DFT results

[DFT (r2SCAN)] Mo3Rh2Pt [P4/mmm], on the lattice of V3Rh2Pt: electronic DOS in a window of about ±0.2 eV centered on the Fermi energy = 0.596 states/eV per atom, orientationally averaged unscreened plasma frequency = 6.006 eV, unscreened plasma energy in the basal plane = 6.527 eV, orientationally averaged ρλ figure of merit = 10.50 10⁻¹⁶ Ω m², basal-plane ρλ = 9.102 10⁻¹⁶ Ω m², bulk resistivity × MFP, c direction = 15.13 10⁻¹⁶ Ω m²
[DFT (r2SCAN)] InGaBi2 [P3m1] (remark: without LO-TO splitting): top zone-centre optical mode = 181 cm^-1
[DFT (r2SCAN)] Zn₄S₂SeTe [I-42m]: static relative permittivity = 9.6
[PET-OMAD-S (machine-learned potential)] AgGeP [R3m]: heat of formation = 0.06 eV atom⁻¹
[HSE12s] VTi₃Zr₂O₂ [Imm2]: volume per atom = 14.1 Å³ per atom
[DFT (LDA)] RuCo₂Si₂ [I4/mmm], ε_biax = +2% in the (001) plane: electronic DOS in a window of about ±0.2 eV centered on the Fermi energy = 1.299 states/eV per atom, spin polarisation of the electronic states near the Fermi level = -10.77 %, maximum spin magnetic moment on a single atom = 0.208 μB
[PET-OMat-S (machine-learned potential)] La2TaNb3Ir4 [C222]: volume per atom = 21.5 Å³ per atom
[DFT-PBEsol] PtFeMn [Imm2], lattice parameters set to MnFeNi values (remark: doubtful; without LO-TO splitting): top zone-centre optical mode = 325 cm^-1
[DFT-PBEsol] Mg2Zn3Al [R-3m], -0.8% biaxial strain in the (0001) plane: frequency of the lowest Γ-point optical mode (negative values denote imaginary frequencies) = 73.37 cm^-1
[hybrid DFT (HSE06)] CuIrMg₄ [I422] (remark: without LO-TO splitting): top zone-centre optical mode = 298 cm^-1
[LMBJ] BaB2ZrO6 [R-3]: computed band-gap energy = 5.57 eV
[r2SCANh] AlAgSeTe [I2₁2₁2₁]: computed band-gap energy = 2.13 eV
[AM05] Na₂RbAs [Fm-3m]: computed lowest direct band-gap energy E_dir = 0.390 eV
[PET-OMat-S (machine-learned potential)] LaInS3 [Pnma]: elastic-constant Debye temperature TD = 251.7 K
[mBJ] PtSeO₄ [I-4], lattice parameters set to PtSO₄ values: computed lowest direct band-gap energy E_dir = 2.706 eV
[SevenNet-l3i5 (machine-learned potential)] LuLaC2 [R-3m]: frequency of the lowest Γ-point optical mode (negative values denote imaginary frequencies) = 99.76 cm^-1